compound  method  remark  result
melt-quenched amorphous Si$_{0.65}$Ca$_{0.26}$Al$_{0.09}$O$_{0.78}$N$_{0.61}$  r2SCAN+rVV10  a learned potential made the glass  dens. 2.872 g/cm³; E 121 GPa; ⟨CN_cation⟩ 4.61; mean bond length 1.979 angstrom; formation energy per atom (E$_{form}$) -2.24 eV per atom
melt-quenched amorphous Hf$_{0.52}$La$_{0.25}$Si$_{0.23}$O$_{0.82}$N$_{0.7}$  r2SCAN+rVV10  a learned potential made the glass  dens. 7.389 g/cm³; E 120 GPa; ⟨CN_cation⟩ 5.64; mean bond length 2.191 angstrom; formation energy per atom (E$_{form}$) -2.63 eV per atom
melt-quenched amorphous Te$_{87}$Ge$_{13}$  r2SCAN+rVV10  a learned potential made the glass  dens. 5.572 g/cm³; E 19.8 GPa; mean coordination number (MCN) 2.43; mean bond length 2.757 angstrom; formation energy per atom (E$_{form}$) 0.0960 eV per atom
a-Fe$_{78}$B$_{13}$Cr$_9$  r2SCAN  a learned potential made the glass  dens. 7.337 g/cm³; mean coordination number (MCN) 12.4; mean bond length 2.529 angstrom; formation energy per atom (E$_{form}$) 0.117 eV per atom
melt-quenched amorphous Te$_{66}$As$_{34}$  r2SCAN+rVV10  a learned potential made the glass  dens. 5.462 g/cm³; E 19.7 GPa; mean coordination number (MCN) 2.44; formation energy per atom (E$_{form}$) 0.120 eV per atom
melt-quenched amorphous Ga$_2$O$_3$-doped ZnO (20.5 mol% Ga$_2$O$_3$)  r2SCAN+rVV10  a learned potential made the glass  dens. 5.333 g/cm³; E 91.1 GPa; ⟨CN_cation⟩ 4.24; mean bond length 1.949 angstrom; formation energy per atom (E$_{form}$) -1.71 eV per atom
melt-quenched amorphous Y$_2$O$_3$-TiO$_2$ (38.7 mol% TiO$_2$, balance Y$_2$O$_3$)  r2SCAN+rVV10  a learned potential made the glass  dens. 4.984 g/cm³; E 127 GPa; ⟨CN_cation⟩ 6.34; mean bond length 2.231 angstrom; formation energy per atom (E$_{form}$) -3.74 eV per atom
melt-quenched amorphous Se$_{71}$Si$_{15}$S$_{14}$  r2SCAN+rVV10  a learned potential made the glass  dens. 3.522 g/cm³; E 11.7 GPa; mean coordination number (MCN) 2.30; mean bond length 2.288 angstrom; formation energy per atom (E$_{form}$) -0.167 eV per atom
melt-quenched amorphous SiO$_2$-ZrO$_2$-CaO (23 mol% ZrO$_2$ and 7 mol% CaO, balance SiO$_2$)  r2SCAN+rVV10  a learned potential made the glass  dens. 2.965 g/cm³; E 76.0 GPa; ⟨CN_cation⟩ 4.57; mean bond length 1.832 angstrom; formation energy per atom (E$_{form}$) -3.13 eV per atom
melt-quenched amorphous Se$_{51}$As$_{25}$In$_{14}$Sb$_{10}$  r2SCAN+rVV10  a learned potential made the glass  dens. 5.069 g/cm³; E 22.7 GPa; mean coordination number (MCN) 3.00; mean bond length 2.604 angstrom; formation energy per atom (E$_{form}$) -0.230 eV per atom
amorphous Y80Ti20 oxide  r2SCAN+rVV10  a learned potential made the glass  dens. 5.056 g/cm³; E 119 GPa; ⟨CN_cation⟩ 6.30; mean bond length 2.238 angstrom; formation energy per atom (E$_{form}$) -3.76 eV per atom
amorphous Fe67P18Si10Ni5  r2SCAN  a learned potential made the glass  dens. 6.912 g/cm³; mean coordination number (MCN) 12.0; mean bond length 2.544 angstrom; formation energy per atom (E$_{form}$) -0.158 eV per atom